Calculated properties

Q: What does ωB97M-V//ωB97X-D3(BJ) give for gaseous Mo(dmae) (name: (2-dimethylaminoethoxo)molybdenum) (remark: the quartet is spin-contaminated, so the true gap may differ much)?
A: The electronic energy of the quartet relative to the sextet is 0.37 eV.

Q: What does HSE06-D3(BJ)//r2SCAN+rVV10 give for the reaction O-H* + AlBr3 → O-AlBr2* + HBr (first ligand exchange) on hydroxyl-terminated α-Al2O3(0001), 15.3 bridging OH per nm² (slab model with a 1.37 nm² lateral cell) (remark: not checked against measurements)?
A: The adsorption energy before reaction (negative if bound) is -3.27 eV, the reaction energy (from the separated reactants to the separated products) is -1.79 eV, the reaction energy (from the separated reactants to the separated products, at the best site found) is -1.85 eV, the reaction energy (from the separated reactants to the adsorbed products, before desorption) is -2.41 eV and the desorption energy of the gaseous product is 0.63 eV.

Q: What does RPBE//rev-vdW-DF2 give for N2H4* + Cl* → NH2NH* + HCl* on Mo(110) (remark: only an estimate, as no saddle converged)?
A: The activation barrier from the separately adsorbed reactants is 1.99 eV.

Task: estimate the HSE06 (partly with r2SCAN force constants) + T-matrix and Boltzmann transport result for chromium at the germanium position (Cr_Ge) in zinc-blende Ge0.5Si0.5 (ordered supercell, q = 0, 2 unpaired spins, defect density 1e20 cm⁻³) (remark: the same calculation in r2SCAN missed its lab check; leaves out scattering by the defect's spin or reorientation; from a small supercell, whose images affect the defect strongly; the real, disordered material conducts heat much less well).
Answer: lattice thermal conductivity at 300 K (free paths limited by boundaries to 20 nm) 8.02 W/(m K), lattice thermal conductivity at 300 K (free paths limited by boundaries to 100 nm) 16.6 W/(m K) and lattice thermal conductivity at 300 K (free paths limited by boundaries to 1000 nm) 30.3 W/(m K)

Task: estimate the HISS result for interstitial Si in β-Si3N4 (space group P63/m) (net spin 0 μB at charge +2 and 1 μB at charge +1) (remark: this method missed its lab check).
Answer: transition level above valence band (+2/+1) 2.66 eV and transition level below conduction band (+2/+1) 3.96 eV

Q: What does r2SCAN+rVV10 give for ZrO2 (Pca2₁) doped with Ti at 6.25% of the cation sublattice ((001) epitaxial film, -1% biaxial strain, alloy modeled by one Zr30Ti2O64 SQS) (remark: not checked against measurements)?
A: The lattice constant a is 5.212 Å, the lattice constant b is 4.990 Å and the lattice constant c is 5.098 Å.

Q: What does PBE0-D3(BJ)//ωB97X-D3(BJ) give for the gas-phase dissociation PCl2(NHMe) → PCl(NHMe) + Cl (remark: not checked against measurements)?
A: The bond dissociation energy at 0 K is 3.48 eV.

Q: What does a collision-limit estimate on CCSD(T)//PBE0-D3(BJ) give for the gas-phase reaction MoF4 → MoF3 + F (remark: not checked against measurements)?
A: The log10 of an upper bound on the high-pressure rate constant in s⁻¹ (200 °C) is -30.2, the log10 of an upper bound on the high-pressure rate constant in s⁻¹ (300 °C) is -22.0 and the log10 of an upper bound on the high-pressure rate constant in s⁻¹ (400 °C) is -16.2.

Q: What does HSE06 give for an O vacancy near the interface of SiO2 on Si0.5Ge0.5(001) strained to Si (d = 4.5 Å from interface 2 into a-SiO2, local coordination 2 × Si) (remark: one site in one model; one charge is only metastable; not converged with the cell's size; this method missed its lab check; includes rebonding)?
A: The mass-weighted displacement ΔQ between the charge states (+2/0) is 19.2 amu^½ Å.

Q: What does HSE06 on r2SCAN+rVV10 geometries give for the 180° domain wall on the (21-30) plane in wurtzite AlN (stepped IDB* (a kink each 2½ cells), propagating through movement of those kinks, under +5% c-plane biaxial strain) (remark: not checked against measurements)?
A: The wall energy is 215.6 mJ/m² and the barrier for the whole wall to move one step is 110.3 mJ/m².

Task: estimate the B2GP-PLYP-D3(BJ)//ωB97X-D3(BJ) result for the dissociation of SeCl2 into SeCl and Cl in the gas phase (remark: not checked against measurements).
Answer: bond dissociation energy at 0 K 2.39 eV

Task: estimate the r2SCAN result for a Ga atom (bonded to 5 O; 3.73 Å from the defect) at an O vacancy holding one H (charge +1; as H on metal; the missing O was bonded to 1 In and 3 Zn; nearest metals Zn at 1.9 Å, Zn at 1.9 Å, Zn at 2.3 Å, In at 2.4 Å and Ga at 3.6 Å) in a-InGaZnO4 obtained at a quenching rate of 270 K ps⁻¹ (remark: such values missed their lab check; a learned potential made the glass; the sign means little, as η is near 1).
Answer: quadrupole coupling C_Q of ⁷¹Ga -17.5 MHz and field-gradient asymmetry η 0.95

Q: What does r2SCAN+rVV10 give for initially bare Cu(110), after adsorbing 2.8 Br per nm² (0.72 nm² cell)?
A: The mean Bader charge before the modification (surface Cu bonded to 1 Br of the added atoms) is 0.00 e, the mean Bader charge after the modification (surface Cu bonded to 1 Br of the added atoms) is 0.18 e, the mean length of the intact back bonds to Cu before the modification (surface Cu bonded to 1 Br of the added atoms) is 2.474 Å and the mean length of the intact back bonds to Cu after the modification (surface Cu bonded to 1 Br of the added atoms) is 2.512 Å.

Q: What does r2SCAN give for Zn on Si's site in CoSi2 (space group Fm-3m) (remark: not checked against measurements)?
A: The formation energy relative to that of Zn's most stable site (extreme Co-rich limit, where a native defect costs no energy) is 0.00 eV, the formation energy relative to that of Zn's most stable site (extreme Si-rich limit, where a native defect costs no energy) is 1.06 eV and the formation energy relative to that of Zn's most stable site (chemical potentials midway between their two extremes) is 0.35 eV.

Q: What does r2SCAN ΔSCF on r2SCAN+rVV10 geometries give for an O atom (in Cl3H3HfO4Ta; bonded to H and Ta; donating an H bond to O) of the adsorbed product of the step Ta-O-H* + HfCl4 → Ta-O-HfCl3* + HCl (earlier: TaCl5 binds at O-H and loses Cl as HCl, then H2O replaces the grafted group's Cl with OH, releasing HCl (four times)) on α-cristobalite SiO2(101) with 4.9 single silanols per nm² (coverage 0.61 per nm²) (remark: not checked against measurements; the product may have lower forms)?
A: The core-level O 1s binding-energy shift (relative to O bonded to 2 H in gaseous H2O) is -2.40 eV, the initial-state part of the O 1s shift (relative to O bonded to 2 H in gaseous H2O) is 0.67 eV and the final-state (screening) part of the O 1s shift (relative to O bonded to 2 H in gaseous H2O) is -3.07 eV.

Q: What does HSE06 on r2SCAN geometries give for an O atom (bonded to 1 In, 1 Ga and 1 Zn; 3.04 Å from the defect) at interstitial H (charge +1; as a hydroxyl; nearest metals In at 2.5 Å, In at 2.6 Å, In at 2.7 Å, In at 2.7 Å and In at 3.0 Å) in amorphous In-Ga-Zn oxide (In:Ga:Zn = 5:1:3) (remark: such values missed their lab check; a learned potential made the glass; the sign means little, as η is near 1)?
A: The quadrupole coupling C_Q of ¹⁷O is 3.59 MHz.

Task: estimate the DD-RSH-CAM result for Te on As's site in CuAu-ordered GaAlAs2 (space group P-4m2) (an ordered alloy) (remark: a charge may not be stable; a further charge may be stable; this method missed its lab check).
Answer: highest stable charge 1 e and lowest stable charge -1 e

Task: estimate the RPBE + a Boltzmann size-effect model result for LiC6 (space group P6/mmm) (averaged over orientations, single crystal with fully diffuse surfaces) (remark: not checked against measurements; its bulk resistivity comes from a calculation that missed its lab check).
Answer: square-wire resistivity at 295 K (5 nm wide) 75.5 μΩ cm, square-wire resistivity at 295 K (10 nm wide) 44.2 μΩ cm, square-wire resistivity at 295 K (20 nm wide) 28.0 μΩ cm and square-wire resistivity at 295 K (50 nm wide) 17.8 μΩ cm

Q: What does optB88-vdW//r2SCAN+rVV10 give for the reaction O-H* + Hf(NMe2)4 → O-Hf(NMe2)3* + HNMe2 (Hf(NMe2)4 = tetrakis(dimethylamido)hafnium) at a full inhibitor layer of ethanol (bound by EtOH + OH* → C2H5O* + H2O; 4.5 per nm²), less one molecule per cell, on hydroxylated (-111) surface of monoclinic ZrO2, with 4.5 bridging OH groups per nm² (1.33 nm² of surface per supercell) (remark: not checked against measurements)?
A: The transition-state energy (relative to the separated reactants) is -1.07 eV, the activation barrier (from the adsorbed state) is 0.12 eV, the shift of the transition-state energy by the inhibitor (inhibited less uninhibited surface, each at its best site) is 1.15 eV, the reaction energy (from the separated reactants to the adsorbed products) is -2.14 eV and the reaction energy (from the separated reactants to the separated products) is -1.37 eV.

Task: estimate the RPBE//rev-vdW-DF2 result for the dissociation step *CH2CO → *CH2 + *CO on the (0001) facet of Ru (remark: no saddle, as the path falls straight to the products).
Answer: energy of the proposed path's top above the adsorbed reactant 0.24 eV and energy of the proposed path's top relative to the gas-phase reactant -0.86 eV

Q: What does transition-state theory on rev-vdW-DF2//r2SCAN+rVV10 give for tetrakis(dimethylamido)hafnium adsorbed on a full inhibitor layer of acetic acid (bound by AcOH + OH* → C2H3O2* + H2O; 3.4 per nm²) on a-WO3 surface (4.1 OH nm⁻²) representing the native oxide of tungsten (1.46 nm² of surface per supercell) (remark: not checked against measurements; may be too low, as electrons probably enter the slab's coarsely sampled conduction band; one patch of a glass that a learned potential made; with estimated vibrations)?
A: The Arrhenius activation energy of molecular desorption (250 °C) is 1.06 eV, the log10 of the rate constant of molecular desorption in s⁻¹ (150 °C) is 10.0 and the log10 of the rate constant of molecular desorption in s⁻¹ (250 °C) is 12.4.

Task: estimate the rev-vdW-DF2 result for the reaction Al(CH3CH(CH2)CH3)3* → Al(CH3CH(CH2)CH3)2* + CH3CH(CH2)CH3* on Al/Ni-terminated NiAl(110) precovered with 1.8 (Cp) per nm² (1.64 nm² cell) (remark: the saddle has no imaginary mode on a rigid slab; getting through the layer probably has a higher barrier).
Answer: Al-C distance in the transition state (breaking bond) 2.87 Å, net Bader charge on the adsorbate in the transition state 0.13 e and zero-point correction to the forward barrier -0.02 eV

Task: estimate the PBEsol result for titanium-vacancy-assisted migration of titanium-site gold in α-Ti (space group P63/mmc, #194) (path: the lowest for long-range travel within one plane) (remark: a rival form or path lies close; this method missed its lab check).
Answer: migration volume (positive if pressure raises the barrier) 0.9 Å³, slope of the migration barrier with tensile biaxial strain in the (001) plane -49 meV/%, slope of the migration barrier with tensile strain under uniaxial stress along [100] (minimum over orientations) -55 meV/% and slope of the migration barrier with tensile strain under uniaxial stress along [100] (maximum over orientations) 67 meV/%

Q: What does HSE06//r2SCAN+rVV10 give for the reaction H(g) → H(surface) on H-terminated Si(110) (one H per top Si atom) with 4.8 H per nm² additionally adsorbed (periodic surface cell, 1.25 nm² in area) (remark: r2SCAN+rVV10 missed its lab check on metals; a rebuilt layer, which a real surface needn't reach)?
A: The mean reaction energy (from zero up to this coverage) is -2.19 eV.

Q: What does RPBE//rev-vdW-DF2 give for AlBrI3(ads) → AlI3(ads) + Br(ads) on Al-terminated γ-TiAl(110) (remark: a reactant or product has no intact minimum)?
A: The activation barrier from the adsorbed reactant is 0.42 eV.

Q: What does rev-vdW-DF2 give for an ordered monolayer of the amine C8H19N (R-NH2 → RNH2*, R = octyl) on clean TiN(100) (4.48 molecules/nm², 2 per cell) (remark: this kind of calculation missed its lab check; such tilts were far too large)?
A: The mean tilt of the tails from the surface normal is 34.5 degrees.

Q: What does PBEsol on r2SCAN+rVV10 geometries give for the rutile modification of TiO2 (C2/m phase, (111) film epitaxially constrained to the RhO2 lattice, ideal rutile frame with a ≤ b) (remark: this method missed its lab check; its symmetry isn't settled)?
A: The optical permittivity along a is 7.33, the optical permittivity along b is 7.33 and the optical permittivity along c is 8.61.

Q: What does PBE0-D3(BJ) on r2SCAN+rVV10 geometries give for one H2 molecule in a-SiOC (9 at.% C, H-free, Si42C10O64 supercell) (passing through a ring of 10 Si, 1 C and 9 O at one periodic cell's bottleneck, centred 2.33 Å from the nearest atom of the undisturbed structure, closest contact 2.20 Å between H of the gas and O of the glass) (remark: not checked against measurements; the glass is a bond-switching model)?
A: The barrier to permeation (highest point of the easiest path through the glass, relative to the free gas) is 0.09 eV and the barrier to diffusion (highest point of the easiest path through the glass, relative to the lowest site) is 0.24 eV.

Task: estimate the r2SCAN result for an unsupported 1.1-nm-thick nanosheet with (111) faces, made of Rh (space group Fm-3m, #225) (5 atomic layers thick, top surface covered by an ordered fluorine overlayer at 8 atoms nm⁻², T = 300 K, current ∥ [10-1]) (remark: not checked against measurements).
Answer: ballistic conductance per width (Fermi level shifted by -0.2 eV) 23.0 G₀/nm, ballistic conductance per width (Fermi level shifted by -0.1 eV) 22.9 G₀/nm, ballistic conductance per width (Fermi level shifted by +0.1 eV) 20.8 G₀/nm and ballistic conductance per width (Fermi level shifted by +0.2 eV) 20.7 G₀/nm

Q: What does r2SCAN+rVV10 give for MoCl5 adsorbed on a full inhibitor layer of butylamine (bound by BuNH2 → C4H10N* + ½ H2; 6.1 per nm²), less one molecule per cell, on W (110), bare (1.48 nm² of surface per supercell) (remark: it binds more strongly between the inhibitors; the adsorbed precursor is ionized, so this holds only at about one per cell)?
A: The shortest distance from the molecule's Cl to an inhibitor's H is 2.71 Å, the height of the precursor's Mo above the undisturbed layer's top heavy atom is 1.8 Å and the net Bader charge of the adsorbed molecule is -0.74 e.

Task: estimate the PBE0-D3(BJ)//ωB97X-D3(BJ) result for the dissociation of SbCl2 into SbCl and Cl in the gas phase (remark: not checked against measurements).
Answer: bond dissociation energy at 0 K 3.24 eV

Task: estimate the PBE0-D3(BJ)/SMD//B3LYP-D4 with no outer waters and a literature proton hydration energy result for the aqueous equilibrium HNO3 ⇌ NO3⁻ + H⁺ (ligand, in any protonation state: nitrate) (remark: the same calculation in ωB97M-V/SMD missed its lab check; the method's mean absolute error on like measurements is 3.8 log units).
Answer: pKa at 25 °C -3.4